With r2SCAN, we obtain for Bi2O2(BO3) in Cmc2_1 an absolute value of eQV_zz/h at the boron nucleus of 3.09 MHz and a position of the highest-frequency peak in the boron NQR spectrum of 1.55 MHz.
Calculations on La3Al2Ge2 in C2/m with r2SCAN yield an absolute value of eQV_zz/h at the germanium nucleus of 20.7 MHz and a position of the highest-frequency peak in the germanium NQR spectrum of 3.43 MHz.
With r2SCAN, we obtain for KLiSeO3·2H2O in P1 an absolute value of eQV_zz/h at the lithium nucleus of 0.079 MHz, a position of the highest-frequency peak in the lithium NQR spectrum of 0.042 MHz, a principal EFG component V_zz at the Se site of -34.4 ×10²¹ V/m² and an EFG asymmetry parameter η at the Se site of 0.03.
With r2SCAN, we obtain for RbSr(BH4)3 in Pna2_1 an absolute value of eQV_zz/h at the strontium nucleus of 9.69 MHz and a position of the highest-frequency peak in the strontium NQR spectrum of 1.53 MHz.